{"compound": "GdB2/ZnO (0001)", "method": "r²SCAN with HSE06 band edges", "remark": "this method failed its lab check; 4f levels left out", "barrier height ΦBn [eV]": 0.85, "barrier height ΦBp [eV]": 1.65}
{"compound": "Pnma CaTiO3 (010) on top of I41/a SrZnF4 (001)", "method": "r²SCAN+rVV10", "work per unit area to separate the interface into two free surfaces [J m⁻²]": 1.55, "smallest cross-interface atomic separation [Å]": 1.96, "interface dipole [eV]": -1.29}